Formula  System  Theory  Remark  Share of the named motion in the band [%]
Si(100)-(2×1), with one H on each dimer atom  band of the skeletal bend at CH bonded to two C and Si (mixed with the Si-C stretch of CH bonded to two C and Si; bend of CH bonded to two C; the lower in wavenumber of 2 such; one mode per cell) at the reacting site after the step Si-H* + CoCp2 → Si-C5H5* + CoH(C5H5), 1.2 nm² cell  r2SCAN+rVV10  the product may have lower forms  35